Relaxed structures from a DFT study of a neutral N atom on Si's site in H-covered Si(001)-2×1, strained by +1.5% in its plane

They can include metastable forms and reference structures, such as a clean host or a free molecule. Learned potentials proposed many of the starting structures, and made any amorphous part.

A slab (H48NSi223, net moment 1 μB), relaxed in r2SCAN+rVV10 with the first 64 atoms held:
272
Lattice="15.6054 0 0 0 15.6054 0 0 0 32.5" pbc="T T F"
H 1.144 1.951 6
H 2.758 1.951 6
H 5.045 1.951 6
H 6.659 1.951 6
H 8.946 1.951 6
H 10.56 1.951 6
H 12.848 1.951 6
H 14.462 1.951 6
H 1.144 5.852 6
H 2.758 5.852 6
H 5.045 5.852 6
H 6.659 5.852 6
H 8.946 5.852 6
H 10.56 5.852 6
H 12.848 5.852 6
H 14.462 5.852 6
H 1.144 9.753 6
H 2.758 9.753 6
H 5.045 9.753 6
H 6.659 9.753 6
H 8.946 9.753 6
H 10.56 9.753 6
H 12.848 9.753 6
H 14.462 9.753 6
H 1.144 13.655 6
H 2.758 13.655 6
H 5.045 13.655 6
H 6.659 13.655 6
H 8.946 13.655 6
H 10.56 13.655 6
H 12.848 13.655 6
H 14.462 13.655 6
Si 0 1.951 6.955
Si 3.901 1.951 6.955
Si 7.803 1.951 6.955
Si 11.704 1.951 6.955
Si 0 5.852 6.955
Si 3.901 5.852 6.955
Si 7.803 5.852 6.955
Si 11.704 5.852 6.955
Si 0 9.753 6.955
Si 3.901 9.753 6.955
Si 7.803 9.753 6.955
Si 11.704 9.753 6.955
Si 0 13.655 6.955
Si 3.901 13.655 6.955
Si 7.803 13.655 6.955
Si 11.704 13.655 6.955
Si 0 0 8.3
Si 3.901 0 8.3
Si 7.803 0 8.3
Si 11.704 0 8.3
Si 0 3.901 8.3
Si 3.901 3.901 8.3
Si 7.803 3.901 8.3
Si 11.704 3.901 8.3
Si 0 7.803 8.3
Si 3.901 7.803 8.3
Si 7.803 7.803 8.3
Si 11.704 7.803 8.3
Si 0 11.704 8.3
Si 3.901 11.704 8.3
Si 7.803 11.704 8.3
Si 11.704 11.704 8.3
Si 1.95 0 9.639
Si 5.852 0 9.647
Si 9.754 0 9.639
Si 1.95 3.902 9.638
Si 5.852 3.902 9.645
Si 9.754 3.902 9.638
Si 13.655 3.903 9.647
Si 1.951 7.803 9.638
Si 5.852 7.803 9.645
Si 9.753 7.803 9.638
Si 13.655 7.803 9.647
Si 1.95 11.703 9.638
Si 5.852 11.704 9.645
Si 9.754 11.703 9.638
Si 13.655 11.703 9.647
Si 13.655 0 9.654
Si 1.95 1.953 10.977
Si 5.852 1.953 10.991
Si 9.754 1.953 10.977
Si 13.655 1.958 11
Si 1.951 5.853 10.977
Si 5.852 5.852 10.99
Si 9.753 5.853 10.977
Si 13.655 5.853 10.995
Si 1.951 9.753 10.977
Si 5.852 9.753 10.99
Si 9.753 9.753 10.977
Si 13.655 9.753 10.995
Si 13.655 13.647 11
Si 1.95 13.653 10.977
Si 5.852 13.653 10.991
Si 9.754 13.653 10.977
Si 0.013 1.959 12.335
Si 3.892 1.954 12.326
Si 7.812 1.954 12.326
Si 11.691 1.96 12.335
Si 0.01 5.854 12.33
Si 3.893 5.853 12.326
Si 7.811 5.853 12.326
Si 11.694 5.854 12.33
Si 0.01 9.751 12.33
Si 3.893 9.752 12.326
Si 7.811 9.752 12.326
Si 11.694 9.752 12.33
Si 0.013 13.646 12.335
Si 11.691 13.646 12.335
Si 3.892 13.652 12.326
Si 7.812 13.651 12.326
Si 0.011 0 13.665
Si 3.888 0 13.663
Si 7.816 0 13.663
Si 11.693 0 13.665
Si 0.022 3.913 13.685
Si 3.889 3.905 13.671
Si 7.815 3.904 13.671
Si 11.682 3.914 13.685
Si 0.015 7.802 13.674
Si 3.891 7.803 13.669
Si 7.813 7.802 13.669
Si 11.689 7.803 13.674
Si 0.022 11.692 13.685
Si 3.889 11.701 13.671
Si 7.815 11.7 13.671
Si 11.682 11.692 13.685
Si 1.949 0 15.029
Si 5.852 0 14.974
Si 9.755 0 15.029
Si 13.655 0 14.982
Si 5.852 3.903 14.983
Si 13.655 3.905 14.989
Si 1.957 7.803 15.044
Si 5.852 7.803 14.987
Si 9.747 7.803 15.044
Si 13.655 7.803 14.986
Si 5.852 11.703 14.983
Si 13.655 11.7 14.988
Si 1.967 3.922 15.062
Si 9.737 3.921 15.062
Si 1.967 11.684 15.062
Si 9.737 11.684 15.062
Si 5.852 1.948 16.305
Si 13.655 1.95 16.314
Si 5.852 5.851 16.317
Si 13.655 5.855 16.319
Si 5.852 9.755 16.317
Si 13.655 9.75 16.319
Si 5.852 13.657 16.305
Si 13.655 13.655 16.314
Si 1.947 1.95 16.383
Si 9.757 1.95 16.383
Si 1.981 5.883 16.431
Si 9.723 5.883 16.431
Si 1.981 9.722 16.431
Si 9.723 9.722 16.43
Si 1.947 13.655 16.383
Si 9.757 13.655 16.383
Si 3.937 1.948 17.677
Si 7.767 1.949 17.677
Si 11.744 1.948 17.693
Si 15.565 1.948 17.693
Si 11.738 5.855 17.695
Si 15.572 5.855 17.695
Si 11.738 9.75 17.695
Si 15.571 9.75 17.695
Si 3.937 13.657 17.676
Si 7.767 13.657 17.677
Si 11.745 13.657 17.693
Si 15.565 13.657 17.693
Si 3.992 5.899 17.753
Si 7.713 5.899 17.753
Si 3.992 9.707 17.753
Si 7.713 9.708 17.752
Si 3.949 0 19.015
Si 7.755 0 19.015
Si 11.763 0 19.042
Si 15.546 0 19.042
Si 3.955 3.9 19.01
Si 7.749 3.901 19.01
Si 11.757 3.899 19.032
Si 15.552 3.899 19.032
Si 11.726 7.803 19.029
Si 15.584 7.803 19.029
Si 3.955 11.705 19.01
Si 7.749 11.705 19.01
Si 11.757 11.706 19.032
Si 15.552 11.706 19.032
Si 4.192 7.803 19.199
Si 7.513 7.804 19.197
Si 2.034 7.802 20.227
Si 9.67 7.803 20.227
Si 1.952 0 20.256
Si 9.752 0 20.256
Si 1.955 3.903 20.251
Si 9.748 3.903 20.251
Si 1.955 11.702 20.25
Si 9.749 11.702 20.25
Si 5.852 0 20.443
Si 5.852 3.986 20.434
N 5.85 7.804 20.414
Si 5.852 11.619 20.433
Si 13.654 0 20.509
Si 13.654 3.9 20.485
Si 13.655 7.803 20.479
Si 13.655 11.705 20.485
Si 1.939 5.868 21.528
Si 9.764 5.869 21.527
Si 1.939 9.736 21.528
Si 9.765 9.736 21.527
Si 1.957 1.952 21.554
Si 9.747 1.952 21.554
Si 5.85 6.119 21.593
Si 5.852 9.484 21.591
Si 1.957 13.653 21.554
Si 9.746 13.653 21.553
Si 5.852 1.986 21.811
Si 5.851 13.618 21.811
Si 13.655 1.962 21.891
Si 13.654 5.853 21.865
Si 13.655 9.752 21.865
Si 13.654 13.643 21.891
Si 3.831 5.925 22.922
Si 7.872 5.925 22.92
Si 3.832 9.68 22.92
Si 7.872 9.679 22.92
Si 3.803 1.953 23.026
Si 7.9 1.952 23.025
Si 0.136 5.861 23.049
Si 11.567 5.861 23.049
Si 0.136 9.744 23.049
Si 11.568 9.744 23.049
Si 3.803 13.652 23.025
Si 7.9 13.652 23.025
Si 0.15 1.962 23.076
Si 11.553 1.962 23.076
Si 0.15 13.643 23.076
Si 11.553 13.643 23.076
Si 3.195 0 24.238
Si 8.509 -0.001 24.238
Si 0.834 3.929 24.232
Si 10.869 3.93 24.231
Si 3.259 3.956 24.156
Si 8.444 3.956 24.155
Si 0.772 7.802 24.244
Si 3.179 7.803 24.195
Si 8.524 7.802 24.195
Si 10.931 7.803 24.243
Si 3.26 11.649 24.155
Si 8.444 11.648 24.154
Si 0.834 11.675 24.231
Si 10.869 11.675 24.231
Si 0.782 0 24.259
Si 10.922 0 24.259
H 3.799 3.999 25.548
H 7.903 4 25.546
H 3.801 11.605 25.546
H 7.903 11.604 25.546
H 3.726 0 25.633
H 7.978 -0.001 25.633
H 3.743 7.804 25.578
H 7.96 7.803 25.577
H 0.286 0 25.668
H 11.418 0 25.668
H 0.379 3.944 25.655
H 11.323 3.944 25.654
H 0.274 7.803 25.652
H 11.428 7.803 25.651
H 0.38 11.661 25.654
H 11.323 11.661 25.654

A slab (H48NSi223, net moment 1 μB), relaxed in r2SCAN+rVV10 with the first 64 atoms held:
272
Lattice="15.6054 0 0 0 15.6054 0 0 0 32.5" pbc="T T F"
H 1.144 1.951 6
H 2.758 1.951 6
H 5.045 1.951 6
H 6.659 1.951 6
H 8.946 1.951 6
H 10.56 1.951 6
H 12.848 1.951 6
H 14.462 1.951 6
H 1.144 5.852 6
H 2.758 5.852 6
H 5.045 5.852 6
H 6.659 5.852 6
H 8.946 5.852 6
H 10.56 5.852 6
H 12.848 5.852 6
H 14.462 5.852 6
H 1.144 9.753 6
H 2.758 9.753 6
H 5.045 9.753 6
H 6.659 9.753 6
H 8.946 9.753 6
H 10.56 9.753 6
H 12.848 9.753 6
H 14.462 9.753 6
H 1.144 13.655 6
H 2.758 13.655 6
H 5.045 13.655 6
H 6.659 13.655 6
H 8.946 13.655 6
H 10.56 13.655 6
H 12.848 13.655 6
H 14.462 13.655 6
Si 0 1.951 6.955
Si 3.901 1.951 6.955
Si 7.803 1.951 6.955
Si 11.704 1.951 6.955
Si 0 5.852 6.955
Si 3.901 5.852 6.955
Si 7.803 5.852 6.955
Si 11.704 5.852 6.955
Si 0 9.753 6.955
Si 3.901 9.753 6.955
Si 7.803 9.753 6.955
Si 11.704 9.753 6.955
Si 0 13.655 6.955
Si 3.901 13.655 6.955
Si 7.803 13.655 6.955
Si 11.704 13.655 6.955
Si 0 0 8.3
Si 3.901 0 8.3
Si 7.803 0 8.3
Si 11.704 0 8.3
Si 0 3.901 8.3
Si 3.901 3.901 8.3
Si 7.803 3.901 8.3
Si 11.704 3.901 8.3
Si 0 7.803 8.3
Si 3.901 7.803 8.3
Si 7.803 7.803 8.3
Si 11.704 7.803 8.3
Si 0 11.704 8.3
Si 3.901 11.704 8.3
Si 7.803 11.704 8.3
Si 11.704 11.704 8.3
Si 1.949 0.001 9.638
Si 5.852 0.002 9.646
Si 9.755 0.001 9.638
Si 1.95 3.902 9.637
Si 5.852 3.902 9.644
Si 9.754 3.902 9.637
Si 13.655 3.903 9.646
Si 1.95 7.801 9.638
Si 5.852 7.801 9.645
Si 9.754 7.801 9.638
Si 13.655 7.8 9.648
Si 1.95 11.702 9.638
Si 5.852 11.703 9.645
Si 9.754 11.702 9.638
Si 13.655 11.702 9.648
Si 13.655 0.006 9.655
Si 1.948 1.953 10.978
Si 5.852 1.954 10.992
Si 9.756 1.953 10.978
Si 13.655 1.964 11.006
Si 13.655 5.85 10.996
Si 1.95 5.85 10.979
Si 5.852 5.85 10.99
Si 9.754 5.85 10.979
Si 13.655 9.748 10.996
Si 1.949 9.75 10.978
Si 5.852 9.751 10.989
Si 9.755 9.75 10.978
Si 1.946 13.655 10.975
Si 5.852 13.655 10.988
Si 9.758 13.655 10.975
Si 13.655 13.654 10.994
Si 0.014 1.965 12.342
Si 3.89 1.955 12.325
Si 7.814 1.954 12.325
Si 11.69 1.965 12.342
Si 0.009 5.849 12.332
Si 7.811 5.85 12.326
Si 11.695 5.849 12.332
Si 3.893 5.85 12.326
Si 0.01 9.745 12.333
Si 7.811 9.75 12.324
Si 11.694 9.745 12.333
Si 3.893 9.75 12.324
Si 0.007 13.651 12.332
Si 3.89 13.658 12.319
Si 7.814 13.658 12.319
Si 11.697 13.651 12.332
Si 0.009 0.003 13.667
Si 3.887 0.003 13.662
Si 7.817 0.002 13.662
Si 11.695 0.004 13.667
Si 0.027 3.916 13.701
Si 3.889 3.903 13.673
Si 7.815 3.902 13.673
Si 11.677 3.917 13.701
Si 0.015 7.792 13.68
Si 3.892 7.799 13.668
Si 7.812 7.799 13.668
Si 11.689 7.793 13.68
Si 0.011 11.694 13.676
Si 3.885 11.707 13.656
Si 7.819 11.706 13.656
Si 11.693 11.695 13.676
Si 1.948 0.007 15.029
Si 5.852 0.005 14.974
Si 9.756 0.007 15.029
Si 5.852 3.895 14.982
Si 13.655 3.898 15
Si 1.96 7.794 15.046
Si 5.852 7.8 14.985
Si 9.744 7.794 15.046
Si 13.655 7.786 14.994
Si 1.956 11.698 15.036
Si 5.852 11.718 14.957
Si 9.748 11.698 15.037
Si 13.655 11.684 14.998
Si 13.655 15.601 14.987
Si 1.978 3.928 15.081
Si 9.726 3.928 15.081
Si 5.852 1.948 16.314
Si 13.655 1.941 16.327
Si 5.852 5.84 16.314
Si 13.655 5.842 16.337
Si 13.655 9.726 16.335
Si 5.852 9.775 16.282
Si 13.655 13.645 16.314
Si 5.852 13.661 16.299
Si 1.953 1.951 16.395
Si 9.751 1.951 16.395
Si 1.956 9.739 16.39
Si 9.748 9.74 16.39
Si 1.944 13.658 16.372
Si 9.76 13.658 16.372
Si 2.005 5.887 16.464
Si 9.699 5.887 16.464
Si 11.74 1.933 17.704
Si 15.569 1.933 17.704
Si 3.942 1.958 17.695
Si 7.762 1.958 17.695
Si 11.727 5.834 17.707
Si 15.582 5.834 17.707
Si 11.728 9.723 17.701
Si 15.581 9.723 17.701
Si 3.959 9.762 17.676
Si 7.745 9.762 17.676
Si 11.742 13.638 17.688
Si 15.568 13.638 17.688
Si 3.931 13.675 17.666
Si 7.772 13.675 17.666
Si 4.035 5.914 17.797
Si 7.669 5.915 17.797
Si 3.951 0.001 19.027
Si 7.753 0.001 19.027
Si 0.022 7.77 19.048
Si 11.682 7.77 19.048
Si 3.947 11.722 18.985
Si 7.756 11.722 18.985
Si 11.755 11.683 19.026
Si 15.554 11.683 19.026
Si 11.757 15.578 19.041
Si 15.552 15.579 19.041
Si 3.97 3.897 19.057
Si 7.733 3.897 19.057
Si 11.748 3.879 19.051
Si 15.561 3.879 19.05
Si 4.275 7.924 19.137
Si 7.429 7.924 19.137
N 5.852 8.262 20.052
Si 1.958 11.674 20.24
Si 9.746 11.674 20.24
Si 1.963 3.867 20.281
Si 9.741 3.867 20.281
Si 2.109 7.761 20.252
Si 9.595 7.761 20.252
Si 1.952 15.577 20.266
Si 9.751 15.577 20.265
Si 5.852 11.666 20.401
Si 5.852 3.815 20.515
Si 13.655 3.868 20.493
Si 13.655 7.771 20.476
Si 13.655 11.666 20.476
Si 5.852 15.559 20.466
Si 13.655 15.554 20.495
Si 5.852 9.5 21.418
Si 1.936 9.704 21.517
Si 9.768 9.704 21.517
Si 1.953 1.91 21.582
Si 9.751 1.91 21.582
Si 1.989 5.814 21.579
Si 9.715 5.814 21.579
Si 1.958 13.616 21.552
Si 9.746 13.616 21.552
Si 5.852 13.597 21.815
Si 5.852 1.87 21.892
Si 13.655 1.901 21.867
Si 13.655 5.825 21.868
Si 13.655 9.715 21.863
Si 13.655 13.592 21.886
Si 5.852 5.595 22.046
Si 3.858 9.601 22.853
Si 7.846 9.6 22.852
Si 0.139 9.696 23.043
Si 11.565 9.696 23.043
Si 3.802 13.595 23.025
Si 7.902 13.595 23.025
Si 0.119 1.891 23.073
Si 3.773 1.882 23.09
Si 7.931 1.882 23.09
Si 11.584 1.891 23.073
Si 3.77 5.748 23.131
Si 7.934 5.748 23.131
Si 0.138 5.813 23.058
Si 11.566 5.813 23.058
Si 0.15 13.582 23.073
Si 11.553 13.582 23.072
Si 3.292 11.563 24.115
Si 8.412 11.562 24.115
Si 0.783 7.761 24.246
Si 3.196 7.766 24.211
Si 8.508 7.766 24.211
Si 10.921 7.761 24.246
Si 0.862 11.615 24.219
Si 10.842 11.616 24.219
Si 0.714 3.847 24.269
Si 3.118 3.806 24.319
Si 8.585 3.806 24.319
Si 10.99 3.847 24.27
Si 0.754 15.538 24.266
Si 3.165 15.52 24.265
Si 8.539 15.519 24.265
Si 10.95 15.538 24.266
H 3.837 11.513 25.505
H 7.867 11.512 25.505
H 3.733 7.878 25.6
H 7.971 7.878 25.6
H 0.429 11.606 25.649
H 11.274 11.607 25.649
H 3.627 3.799 25.723
H 8.077 3.799 25.723
H 0.161 3.869 25.657
H 11.543 3.87 25.657
H 0.287 7.782 25.655
H 11.417 7.783 25.655
H 0.24 15.539 25.669
H 3.686 15.513 25.664
H 8.018 15.513 25.664
H 11.464 15.539 25.668

A slab (H48NSi223, net moment 1 μB), relaxed in r2SCAN+rVV10 with the first 64 atoms held:
272
Lattice="15.6054 0 0 0 15.6054 0 0 0 32.5" pbc="T T F"
H 1.144 1.951 6
H 2.758 1.951 6
H 5.045 1.951 6
H 6.659 1.951 6
H 8.946 1.951 6
H 10.56 1.951 6
H 12.848 1.951 6
H 14.462 1.951 6
H 1.144 5.852 6
H 2.758 5.852 6
H 5.045 5.852 6
H 6.659 5.852 6
H 8.946 5.852 6
H 10.56 5.852 6
H 12.848 5.852 6
H 14.462 5.852 6
H 1.144 9.753 6
H 2.758 9.753 6
H 5.045 9.753 6
H 6.659 9.753 6
H 8.946 9.753 6
H 10.56 9.753 6
H 12.848 9.753 6
H 14.462 9.753 6
H 1.144 13.655 6
H 2.758 13.655 6
H 5.045 13.655 6
H 6.659 13.655 6
H 8.946 13.655 6
H 10.56 13.655 6
H 12.848 13.655 6
H 14.462 13.655 6
Si 0 1.951 6.955
Si 3.901 1.951 6.955
Si 7.803 1.951 6.955
Si 11.704 1.951 6.955
Si 0 5.852 6.955
Si 3.901 5.852 6.955
Si 7.803 5.852 6.955
Si 11.704 5.852 6.955
Si 0 9.753 6.955
Si 3.901 9.753 6.955
Si 7.803 9.753 6.955
Si 11.704 9.753 6.955
Si 0 13.655 6.955
Si 3.901 13.655 6.955
Si 7.803 13.655 6.955
Si 11.704 13.655 6.955
Si 0 0 8.3
Si 3.901 0 8.3
Si 7.803 0 8.3
Si 11.704 0 8.3
Si 0 3.901 8.3
Si 3.901 3.901 8.3
Si 7.803 3.901 8.3
Si 11.704 3.901 8.3
Si 0 7.803 8.3
Si 3.901 7.803 8.3
Si 7.803 7.803 8.3
Si 11.704 7.803 8.3
Si 0 11.704 8.3
Si 3.901 11.704 8.3
Si 7.803 11.704 8.3
Si 11.704 11.704 8.3
Si 5.851 0 9.645
Si 9.753 0 9.64
Si 13.655 0 9.645
Si 1.951 3.903 9.641
Si 5.852 3.902 9.644
Si 9.753 3.902 9.637
Si 13.655 3.902 9.644
Si 1.951 7.803 9.641
Si 5.852 7.803 9.644
Si 9.753 7.803 9.637
Si 13.654 7.803 9.644
Si 1.951 11.702 9.641
Si 5.852 11.703 9.644
Si 9.753 11.704 9.637
Si 13.655 11.703 9.644
Si 1.951 0 9.65
Si 1.951 1.959 10.991
Si 5.852 1.952 10.989
Si 9.753 1.953 10.978
Si 13.655 1.952 10.989
Si 1.951 5.853 10.984
Si 5.853 5.853 10.989
Si 9.753 5.852 10.976
Si 13.654 5.853 10.989
Si 1.951 9.753 10.984
Si 5.853 9.753 10.989
Si 9.753 9.753 10.976
Si 13.654 9.753 10.989
Si 1.951 13.646 10.991
Si 5.852 13.653 10.989
Si 9.753 13.652 10.978
Si 13.655 13.653 10.989
Si -0.001 1.96 12.336
Si 3.902 1.961 12.336
Si 7.808 1.953 12.325
Si 11.698 1.954 12.325
Si 0.003 5.854 12.329
Si 3.899 5.854 12.33
Si 7.811 5.853 12.325
Si 11.696 5.853 12.325
Si 0.003 9.751 12.329
Si 3.899 9.751 12.33
Si 7.811 9.752 12.325
Si 11.696 9.752 12.325
Si -0.001 13.645 12.336
Si 3.902 13.645 12.336
Si 7.808 13.652 12.325
Si 11.698 13.652 12.325
Si 0.008 0 13.665
Si 3.893 0 13.665
Si 7.813 0 13.662
Si 11.694 0 13.662
Si 3.907 3.916 13.687
Si 7.813 3.904 13.669
Si 11.693 3.905 13.669
Si 15.6 3.915 13.687
Si 0.004 7.802 13.674
Si 3.898 7.803 13.674
Si 7.816 7.803 13.668
Si 11.691 7.803 13.668
Si 3.907 11.69 13.687
Si 7.813 11.7 13.669
Si 11.693 11.701 13.669
Si 15.6 11.69 13.687
Si 1.951 0 15.025
Si 5.853 0 14.981
Si 9.753 0 15.023
Si 13.653 0 14.981
Si 1.95 3.906 15.03
Si 5.875 3.925 15.019
Si 9.753 3.899 15.029
Si 13.632 3.925 15.019
Si 1.951 7.803 15.027
Si 5.862 7.803 14.997
Si 9.753 7.803 15.035
Si 13.644 7.803 14.996
Si 1.95 11.7 15.03
Si 5.875 11.68 15.019
Si 9.753 11.706 15.029
Si 13.632 11.68 15.019
Si 5.854 1.951 16.314
Si 13.652 1.951 16.314
Si 5.855 13.654 16.314
Si 13.652 13.654 16.314
Si 9.753 1.947 16.375
Si 1.95 1.951 16.375
Si 9.753 5.847 16.382
Si 1.951 5.854 16.378
Si 5.892 5.888 16.37
Si 13.616 5.889 16.369
Si 5.891 9.717 16.37
Si 13.615 9.717 16.37
Si 1.95 9.751 16.378
Si 9.753 9.759 16.382
Si 1.951 13.654 16.375
Si 9.753 13.658 16.375
Si 7.769 1.946 17.683
Si 11.737 1.946 17.683
Si 3.935 1.951 17.683
Si 15.571 1.951 17.683
Si 3.939 5.856 17.687
Si 15.568 5.856 17.687
Si 3.938 9.749 17.687
Si 15.568 9.749 17.687
Si 3.936 13.654 17.682
Si 7.769 13.659 17.683
Si 11.737 13.659 17.683
Si 15.571 13.654 17.683
Si 7.832 5.895 17.763
Si 11.675 5.895 17.764
Si 7.831 9.71 17.764
Si 11.674 9.71 17.764
Si 3.948 0 19.022
Si 7.753 0 19.025
Si 11.753 0 19.025
Si 15.558 0 19.022
Si 3.949 3.902 19.022
Si 7.758 3.896 19.018
Si 11.748 3.897 19.018
Si 15.557 3.902 19.022
Si 3.973 7.803 19.018
Si 15.533 7.803 19.018
Si 3.949 11.704 19.022
Si 7.758 11.709 19.018
Si 11.748 11.709 19.018
Si 15.557 11.704 19.022
Si 8.015 7.802 19.209
Si 11.491 7.802 19.209
Si 9.753 3.986 20.239
N 9.754 7.802 20.239
Si 9.753 11.621 20.238
Si 1.95 0 20.261
Si 9.753 0 20.252
Si 1.95 3.902 20.261
Si 1.95 7.802 20.257
Si 1.95 11.703 20.261
Si 5.916 7.802 20.437
Si 13.59 7.803 20.437
Si 5.847 0 20.463
Si 13.659 0 20.463
Si 5.852 3.906 20.458
Si 13.655 3.905 20.458
Si 5.852 11.7 20.458
Si 13.654 11.7 20.458
Si 9.753 6.123 21.299
Si 9.754 9.485 21.301
Si 9.753 1.989 21.535
Si 9.753 13.617 21.535
Si 1.951 1.951 21.562
Si 1.95 5.855 21.561
Si 1.951 9.75 21.56
Si 1.95 13.654 21.561
Si 5.846 1.954 21.84
Si 13.66 1.954 21.84
Si 5.837 5.872 21.817
Si 13.669 5.872 21.817
Si 5.838 9.733 21.816
Si 13.669 9.733 21.817
Si 5.846 13.652 21.84
Si 13.66 13.652 21.84
Si 7.967 5.938 22.876
Si 11.539 5.937 22.876
Si 7.967 9.668 22.877
Si 11.54 9.668 22.877
Si 7.923 1.961 23.027
Si 11.583 1.961 23.027
Si 7.924 13.645 23.027
Si 11.583 13.645 23.027
Si 0.122 1.952 23.056
Si 3.779 1.952 23.056
Si 0.12 5.857 23.054
Si 3.781 5.857 23.053
Si 0.12 9.748 23.053
Si 3.781 9.748 23.053
Si 0.122 13.654 23.056
Si 3.779 13.654 23.056
Si 8.558 3.983 24.092
Si 10.948 3.982 24.092
Si 8.558 11.623 24.092
Si 10.949 11.623 24.092
Si 8.549 0.001 24.228
Si 10.958 0 24.228
Si 0.743 3.905 24.25
Si 3.158 3.905 24.25
Si 8.55 7.803 24.197
Si 10.956 7.802 24.197
Si 0.743 11.7 24.249
Si 3.158 11.7 24.249
Si 0.744 0 24.253
Si 3.157 0 24.253
Si 0.744 7.803 24.255
Si 3.157 7.803 24.255
H 8.028 4.13 25.482
H 11.478 4.13 25.481
H 8.027 11.477 25.481
H 11.48 11.476 25.482
H 8.033 0.001 25.629
H 11.473 0.001 25.629
H 7.98 7.802 25.576
H 11.526 7.802 25.576
H 0.229 0 25.655
H 3.672 0 25.655
H 0.23 3.907 25.652
H 3.671 3.907 25.652
H 0.228 7.803 25.656
H 3.673 7.803 25.656
H 0.23 11.697 25.652
H 3.671 11.698 25.651
